First-principles data

With ωB97M-V without VV10//ωB97X-D3(BJ), we obtain for gaseous PH(NMe2) (name: (dimethylamido)hydridophosphorus) a permanent electric dipole moment of 2.24 D. Calculations on interstitial O in amorphous InGaZnO4 of low density (5.24 g/cm³) (at a site where it rests at charge 0 as a peroxide ion, with O bonded to In at 2.14 Å, In at 2.15 Å, and O bonded to Zn at 2.04 Å, In at 2.28 Å, Fermi level at the conduction band minimum, against ½O2) with DD-PBE0 (remark: a learned potential made the glass; not checked against measurements, and a related check on crystals missed; one site in one model; includes a lasting rearrangement of the glass) yield a ΔE_f (charge -2) of -2.50 eV. Calculations on the dissociation of adsorbed NH2NH into adsorbed NHNH and H on Rh(211) with harmonic transition-state theory on rev-vdW-DF2 (remark: this method missed its lab check on barriers) yield a 200 °C forward rate constant, log10(k/s⁻¹) of 5.4, a 300 °C forward rate constant, log10(k/s⁻¹) of 6.8, a 400 °C forward rate constant, log10(k/s⁻¹) of 7.8 and a common logarithm of the rate constant of the back reaction in s⁻¹ per site, at 300 °C and unit coverages of 3.1. Calculations on the initial uptake of methoxo(methyl)bis(methylcyclopentadienyl)hafnium after the inhibitor butylphosphonic acid (100 Pa; a full layer wherever it stays) on bare Cu(111) versus amorphous SiO2 with 4.1 OH per nm² (precursor at 10 Pa) with transition-state theory on rev-vdW-DF2//r²SCAN+rVV10 (no better than guessing on published processes) (remark: this method missed its lab check on sticking probabilities; first steps on ideal surfaces, not a film's selectivity; one patch of a glass that a learned potential made; the limits are for a further step that takes 1 s or no time; the reference surface relaxed to a lower form; the slab has a lower form; this approach missed its lab check on selectivity; uptake on Cu(111) is rough; uptake on SiO2 is rough) yield a minimum log10 ratio of the uptake rate on Cu(111) to that on SiO2 at 150 °C of -27.6, a minimum log10 ratio of the uptake rate on Cu(111) to that on SiO2 at 250 °C of -24.6, a minimum log10 ratio of the uptake rate on Cu(111) to that on SiO2 at 350 °C of -22.5, an upper bound on log10 of the uptake-rate ratio, Cu(111) to SiO2, at 150 °C of -20.2, an upper bound on log10 of the uptake-rate ratio, Cu(111) to SiO2, at 250 °C of -16.0 and an upper bound on log10 of the uptake-rate ratio, Cu(111) to SiO2, at 350 °C of -13.2. Calculations on one CO2 molecule in amorphous SiO2 (low density) (static geometry at the minimum-energy site of one simulation cell, centre 3 Å from the closest atom of the guest-free glass, closest contact C···O = 3.01 Å) with r²SCAN+rVV10 (remark: the glass is a bond-switching model) yield an ω_harm of the guest (7th highest mode, fixed host) of 60 cm^-1, an ω_harm of the guest (8th highest mode, fixed host) of 50 cm^-1 and an ω_harm of the guest (9th highest mode, fixed host) of 50 cm^-1. Calculations on P at the Σ5 (001) twist grain boundary in bcc Mo (substituting for Mo, 1.01 solute atoms per nm²) with PBEsol + Landauer transport (remark: the same calculation in r2SCAN missed its lab check on pure metals' clean boundaries; may not be converged) yield a ΔRA relative to the clean boundary of 0 fΩ m², a specific resistance (resistance × area) of 1.07 fΩ m², a 1 − T̄ (T̄ = mean electron transmission probability) of 57.7 % and an area-normalised Landauer conductance, G/A of 0.5382 ×10¹⁵ S/m². With rev-vdW-DF2, we obtain for Ta(CH3)3Cl2_ad + H_ad → Ta(CH3)2Cl2_ad + CH4_ad on TaN(10-11) (ε phase, N-terminated) (remark: this method puts whole depositions too far uphill) a ΔE_rxn (species adsorbed separately) of -0.30 eV. With ωB97M-V//ωB97X-D3(BJ), we obtain for the gas-phase dissociative electron attachment e⁻ + HNEt2 → CH3CH2NHCH2CH2⁻ + H (parent molecule: diethylamine) (remark: not checked against measurements) an E_th (thermochemical, 0 K) of 4.04 eV. Calculations on CH3CH(CH3)CHC(CH3)CH3 adsorbed on Ru(10-11) with detailed balance with unit sticking on rev-vdW-DF2 (remark: this method missed its lab check on binding energies) yield a log10 of the rate constant for desorption in s⁻¹ at 200 °C of 2.6, a log10 of the rate constant for desorption in s⁻¹ at 300 °C of 5.5 and a log10 of the rate constant for desorption in s⁻¹ at 400 °C of 7.4. With PBE0-D3(BJ)//ωB97X-D3(BJ), we obtain for gaseous FeOF⁺ (quintet, cation of: fluorooxoiron) (remark: the triplet is spin-contaminated, so the true gap may differ much; a ground state's spin is unsure) an electronic energy of the S = 1 state relative to the S = 2 state of 0.30 eV. Calculations on MoO2Cl2 on the pristine bixbyite In2O3 (111) surface (0.56 intact molecules per nm²) with rev-vdW-DF2//r²SCAN+rVV10 (remark: not checked against measurements; at best metastable, as a reacted form is lower in r2SCAN+rVV10) yield an E_ads (negative for stable adsorption) of -1.52 eV. Calculations on an O atom (bonded to 1 In and 2 Ga; 2.52 Å from the defect) at interstitial H (charge +1; as a hydroxyl; nearest metals Ga at 2.4 Å, Zn at 2.6 Å, In at 2.7 Å, Ga at 2.8 Å and In at 2.9 Å) in amorphous mixed oxide of indium, gallium and zinc in the atomic proportions 2:2:1 with HSE06 on r²SCAN geometries (remark: such values missed their lab check; a learned potential made the glass; the sign means little, as η is near 1) yield a C_Q (e²qQ/h) of ¹⁷O of 4.86 MHz. Calculations on an O atom (bonded to 1 In and 3 Zn; 3.38 Å from the defect) at an O vacancy (charge +2; the missing O was bonded to 1 In and 3 Zn; nearest metals Zn at 2.0 Å, Zn at 2.2 Å, Zn at 2.5 Å, In at 2.6 Å and Zn at 3.4 Å) in amorphous oxide of In and Zn in the atomic ratio 1:1 with DFT-r2SCAN (remark: such values missed their lab check; a learned potential made the glass) yield a C_Q (e²qQ/h) of ¹⁷O of 2.45 MHz and an EFG tensor asymmetry of 0.87. With DFT-HSE06, we obtain for one H atom captured in an O vacancy in a-InGaZnO_x (In:Ga:Zn = 10:1:1) (site mean) (remark: a learned potential made the glass; not checked against measurements; leaves out levels buried in the valence band, so may be too shallow; some of its traps are shallow in r2SCAN, and may ionise in a larger cell) an occupied Kohn-Sham defect level with respect to the conduction band edge, charge -1 of -0.50 eV. With PBE0-D3(BJ) on a saddle from the learned potential OrbMol-v2, we obtain for the gas-phase oxidative addition MoCl4 + Si2H6 → Mo(SiH3)2Cl4 (remark: not checked against measurements; DFT didn't confirm this saddle) a transition-state energy without ZPE or thermal corrections vs. the free reactants (singlet route, step 2 of 2) of 97.7 kJ/mol. Calculations on the etch reaction 1/2 Ga2O3(s) + 3 Hhfac(g) → Ga(hfac)3(g) + 1.5 H2O(g) of bulk Ga2O3 [C2/m] with rev-vdW-DF2//r²SCAN+rVV10 (remark: only r2SCAN+rVV10 has a lab check's verdict) yield an energy change of the overall reaction per etched atom of -0.28 eV. Calculations on TaF4(ads) on TaSi2(10-12) with Si termination with r²SCAN+rVV10//rev-vdW-DF2 (remark: the same calculation in rev-vdW-DF2 missed its lab check on binding energies) yield a harmonic-oscillator adsorption free energy at 10 Pa, 200 °C of -1.15 eV, a harmonic-oscillator adsorption free energy at 10 Pa, 300 °C of -0.88 eV and a harmonic-oscillator adsorption free energy at 10 Pa, 400 °C of -0.61 eV. With optB88-vdW//rev-vdW-DF2, we obtain for the dissociation of adsorbed CH3CN into adsorbed CH2CN and H on Co(0001) (remark: not checked against measurements) a ΔE_rxn (species adsorbed separately) of 0.45 eV. Calculations on interstitial fluorine in amorphous indium zinc oxide (In:Zn = 1:5) (q = -1, fluoride, d(F–Zn) = 2.07 Å, 2.10 Å, 2.31 Å) with DFT-r2SCAN (remark: a learned potential made the glass) yield an ω_max of the defect (harmonic, host fixed) of 358 cm^-1 and an atoms-in-molecules (AIM) charge on that fluorine atom of -0.81 e. Calculations on HCl adsorbed on bare β-Mo2N(001) (coverage 0.69 per nm², reacted: split into Cl (on Mo) and H (on Mo), 1 Cl-H bond opened) with r²SCAN+rVV10 (remark: this method missed its lab check; the surface is metastable, as it has a lower form; other products may be lower) yield an E_ads for reactive adsorption from the gas phase (negative if exothermic) of -2.68 eV. With r²SCAN-D4//ωB97X-D3(BJ), we obtain for the gas-phase DEA reaction PbF4 + e⁻ → PbF3⁻ + F (remark: not checked against measurements) an E_th (thermochemical, 0 K) of -1.83 eV. With DD-PBE0 on HSE06 geometries, we obtain for the V_Al defect in 2H-AlN (charge -2, spin 1/2, about Cs symmetry, nucleus: Al with 4 N at 1.88 to 1.90 Å, 4.62 Å from the atom with the most spin, mean of 2 alike) a Voronoi atomic spin population ρ of 0.003 electrons. Calculations on an isolated pair of neutral Al and Mn atoms (lowest electronic state found, classical scattering by the repulsive part of the potential, Al striking Mn at rest, by laboratory energy) with scalar-relativistic r²SCAN (remark: not checked against measurements) yield a nuclear stopping cross section at 149 eV of 196 eV Å², a nuclear stopping cross section at 447 eV of 341 eV Å², a nuclear stopping cross section at 1491 eV of 520 eV Å² and a nuclear stopping cross section at 4473 eV of 709 eV Å². With LAK on r²SCAN geometries, we obtain for an O atom (bonded to 3 In; 3.00 Å from the defect) at an O vacancy (charge +2; the missing O was bonded to 2 In and 1 Ga; nearest metals Ga at 1.8 Å, In at 2.5 Å, In at 2.6 Å, In at 2.9 Å and In at 3.4 Å) in amorphous oxide of In and Ga in the atomic ratio 2:1 (remark: such values missed their lab check; a learned potential made the glass; includes a lasting rearrangement of the glass) a C_Q (e²qQ/h) of ¹⁷O of 3.57 MHz.